Simulation summary

* H/Si(100)-(2×1) at 1 ML coverage (one H on each dimerized Si), band of the Si-H stretch of SiH bonded to three Si (8 modes per cell), 1.2 nm² cell: rev-vdW-DF2 intensity-weighted average harmonic wavenumber 2084 1/cm
* (101) surface of α-cristobalite SiO₂ with 4.9 Q³ silanols/nm², band of the bend of CH bonded to two C and Hf (mixed with the C-C stretch of CH bonded to two C and Hf; the 4th highest in wavenumber of 6 such; 2 modes per cell) at the reacting site after the step O-H* + HfCp(NMe2)3 → O-Hf(C5H5)(NMe2)2* + HNMe2, 1.6 nm² cell: r2SCAN+rVV10 (remark: such values missed their lab check in r2SCAN+rVV10; the product may have lower forms) intensity-weighted average harmonic wavenumber 1034 1/cm, harmonic frequency with H replaced by D 787 1/cm